First-principles data

4H-SiC in P63mc, N on C's site next to interstitial O by HSE06 (remark: shallow levels aren't counted) => highest stable charge state q_max 1 e, most negative thermodynamically stable charge state -1 e